formula; system; functional; remark; result
gaseous In(C4H7)3 (C4H7 has SMILES C=C([CH2-])C); from the crystal with space group P21/c, 4 formula units per primitive cell; rev-vdW-DF2; -; net dipole moment 1.57 D
vacant O site in amorphous In–Zn oxide (In:Zn = 1:3); 153-atom sample no. 5; HISS; "a learned potential made the glass; not checked against measurements"; long-range diffusion barrier relative to the most stable site, q = +2 1.82 eV
the reaction Ti(CH2)(CH3)* → Ti(CH3)* + CH2* on N/Ti-terminated TiN(100); -; optB88-vdW//rev-vdW-DF2; the same calculation in rev-vdW-DF2 missed its lab check; energy barrier for the surface reaction from the adsorbed initial state 2.06 eV
clean (111) surface of copper; "reaction [CHO2]* + HfCp(NMe2)3 → NMe2* + [CHO2]Hf(C5H5)(NMe2)2* (HfCp(NMe2)3 = (cyclopentadienyl)tris(dimethylamido)hafnium) at a full inhibitor layer of HCOOH (bound by HCOOH → CHO2* + ½ H2; 6.7 per nm²), 1.48 nm² cell, gas at 10 Pa"; transition-state theory on optB88-vdW//r²SCAN+rVV10; "not checked against measurements; a lower path may exist; a surface atom is drawn up, over an unknown barrier; an unconfirmed saddle; with estimated vibrations"; common logarithm of the forward reaction rate coefficient (per second, from the adsorbed state) at 250 °C -0.2